DFT results

With r2SCAN on r2SCAN+rVV10 geometries, we obtain for reacted HCOOH (split into CHO2 (on Hf) and H (on O)) on non-crystalline HfO2 carrying 6.7 OH per nm² of surface (adsorption density 0.84 nm⁻²) (remark: one small patch, and a learned potential made the glass; other products may be lower) an adsorption-induced vacuum level shift ΔE_vac (relative to the surface without adsorbate) of -0.17 eV.

Calculations on the band of the symmetric C-H stretch of CH3 bonded to N (mixed with the C-H stretch of CH3 bonded to N; 2 modes per cell) at the reacting site after the step N-H* + HfCp(NMe2)3 → N-Hf(C5H5)(NMe2)2* + HNMe2 on β-Si3N4(0001) with 6.0 NH2 and 6.0 NH per nm² (1.5 nm² cell) with DFT-PBEsol (remark: not checked against measurements; the product may have lower forms; rough, from few k-points) yield a per-cell infrared absorption intensity summed over x and y in the surface plane of 220 km/mol.

Calculations on the gas-phase dissociative ionization e⁻ + MoF5(NHtBu) → MoF4(NHtBu) + F⁺ + 2 e⁻ with r2SCAN-D4//ωB97X-D3(BJ) (remark: not checked against measurements) yield a thermochemical threshold Eth(0 K) of 21.18 eV.

Calculations on Hf-doped Sr4Ti3O10 (Ruddlesden-Popper phase, 1 Ti replaced per 2 formula units) (C2/m symmetry, relaxed to zero stress, a ≤ b along the ideal RP parent axes) with DFT-PBEsol (remark: the same calculation in PBEsol on the r2SCAN+rVV10 structure missed its lab check) yield an electronic contribution to the permittivity along a of 5.44, an optical dielectric constant along the b axis of 5.44 and an ε∞ along c of 5.29.

Calculations on N at the (11-22)[1-100] symmetric tilt grain boundary of hcp Ru (most energetically favourable interstice, solute density of one atom per 0.95 nm²) with DFT-r2SCAN (remark: this method missed its lab check) yield a segregation energy with respect to the interstitial solute in bulk Ru (negative if bound) of -0.66 eV.

Calculations on C at an interstitial site (C(i)) in cubic Sc2O3 (space group Ia-3, #206) with DD-RSH-CAM (remark: a further charge may be stable; a lower state may be missing; this method missed its lab check) yield a highest stable charge state of 4 e and a minimum stable charge state of 0.00 e.

Calculations on the Si recoil in cubic ordered Si0.5Ge0.5 (space group F-43m, #216) (4-fold coordinated by Ge, 144 atoms in the cell, 0 K, knock-on direction ≈3° from [100] and 53° from an outward bond vector, Ge atom 4.2 Å ahead and 1.8 Å off that line, one run with recoil energy 18.8 eV) with RPBE on r2SCAN geometries (remark: not checked against measurements) yield a trajectory maximum of E_pot − E_pot(perfect crystal) of 14.08 eV.

With r2SCAN-D4//ωB97X-D3(BJ), we obtain for the gas-phase DEA reaction TiCl2I + e⁻ → TiCl2 + I⁻ (remark: not checked against measurements) a thermochemical threshold Eth(0 K) of 0.22 eV.

With LC-ωPBE-D3(BJ)/SMD//B3LYP-D4, we obtain for H3PO4-assisted water attack on Si(SiH3)3–Br (molecular model of halogen-etched silicon) with Si–Br bond rupture in aqueous solution (1 M etchant, 3 more waters treated explicitly, direct channel with no intermediate adduct, distinct from the lowest-lying path found) (remark: this method missed its lab check) a Gibbs free energy barrier at 25 °C (largest rise from the reactants or any preceding minimum) of 52.0 kJ mol⁻¹.

Calculations on the gas-phase reaction GeH2(NMe2)2 → GeH(NMe2)2 + H with PBE0-D3(BJ) yield an interatomic distance from germanium to the hydrogen atom of the leaving ligand in the reactant of 1.539 angstrom, a total bond order to the leaving ligand (Wiberg-Mayer analysis) of 0.89, a relaxed force constant of the bond that breaks of 253 N/m, a net charge on the dissociating ligand in the undissociated reactant from Bader analysis of -0.37 e and an unrelaxed electronic dissociation energy of 346 kJ mol⁻¹.

With HSE06 (partly with r2SCAN force constants) + T-matrix and Boltzmann transport, we obtain for an In dopant on a Si site (In(Si)) in 4H-SiC (polytype 4H, site Si_h, q = -1, N_def = 1E20 cm^-3, carrier scattering excluded, direction-averaged) (remark: the same calculation in r2SCAN missed its lab check on dopants that give free carriers; the defect's scattering is probably a little low; from a small supercell, whose images affect the defect strongly) a thermal conductivity (lattice part, 200 K) of 261 W m⁻¹ K⁻¹, a thermal conductivity (lattice part, 400 K) of 133 W m⁻¹ K⁻¹ and a thermal conductivity (lattice part, 600 K) of 93.3 W m⁻¹ K⁻¹.

With PBEsol (partly with r2SCAN force constants) + T-matrix and Boltzmann transport, we obtain for a Ta dopant on an In site (Ta(In)) in ZB InAs (+2 charge state, 1 × 10²⁰ defects per cm³, excluding phonon scattering by free carriers) (remark: the same calculation in r2SCAN missed its lab check on dopants that give free carriers; the change in the bonds probably reaches beyond the atoms calculated; from a small supercell, whose images affect the defect strongly; the host's gap nearly or wholly closes in this functional) a κL (300 K, defect mass perturbation only) of 16.8 W m⁻¹ K⁻¹.

Calculations on the band of the antisymmetric Hf-Cl stretch of Cl bonded to Hf (2 modes per cell) at the reacting site after the step O-H* + HfCl4 → O-HfCl3* + HCl on dehydrated a-SiO2 with 1.4 free OH groups per nm² and strained, exposed Si atoms (cell covering 1.5 square nanometres) with rev-vdW-DF2 (remark: one small patch, and a learned potential made the glass; the product may have lower forms) yield a bond length averaged over the stretching bonds of 2.320 angstrom.

With r2SCAN+rVV10//rev-vdW-DF2, we obtain for SiH4* → SiH3* + H* on Mo(110) precovered with 8.0 O/nm² (1.12 nm² of surface per periodic cell) (remark: not checked against measurements; the layer rearranges into a higher form than its reference, and a lower one may exist; an adsorbed state may be short-lived; it may split as it lands) a reaction energy with each species adsorbed separately of 0.29 eV.

With r2SCAN+rVV10, we obtain for a surface Zn atom (bonded to 3 O, and to O of the adsorbate; 1.2 Å below the adsorbate-free surface's top heavy atom) beside the adsorbed product of the step O-ZnEt* + H2O → O-Zn(OH)* + C2H6 (earlier: ZnEt2 binds at O-H and loses Et as C2H6) on hydroxylated (0001) surface of wurtzite ZnO with 5.6 bridging OH groups per nm² (adsorption density 0.92 nm⁻²) (remark: the slab has an unscreened polarization field; the product may have lower forms) a d_min(Zn–O) of 1.98 angstrom, a longest Zn-O bond distance of 2.02 angstrom and a surface–adsorbate Zn–O bond length of 2.04 angstrom.

With ωB97M-V//ωB97X-D3(BJ), we obtain for the gas-phase dissociative electron attachment e⁻ + GaCp → Ga⁻ + Cp (remark: not checked against measurements; an atom's spin-orbit lowering may be too small) a thermochemical threshold Eth(0 K) of 3.43 eV.